{"formula": "intermetallic La2RhAu3Zn4", "sg": "P-4m2", "case": "V(Zn)⁰ (site 1 of 3), 30-atom cell, from the pure elements", "xc": "PBEsol", "E_f [eV]": 1.0}
{"formula": "intermetallic Ca2Ag3AlSn4", "sg": "P-4m2", "case": "Ag(i)⁰, 30-atom cell, from the pure elements", "xc": "LDA", "remark": "doubtful: it includes the strain energy of another functional's geometry", "E_f [eV]": 0.9}
{"formula": "Zr2N2Te", "sg": "P-3m1", "case": "V(Te)⁰, 30-atom cell, from the pure elements", "xc": "PET-MAD-S 1.6 (machine-learned potential)", "E_f [eV]": 1.9}
{"formula": "LuPdAs", "sg": "P31m", "case": "neutral Pd-on-Lu antisite, 27-atom cell, from the pure elements", "xc": "BEEF-vdW", "remark": "doubtful: it includes the strain energy of another functional's geometry", "E_f [eV]": 2.4}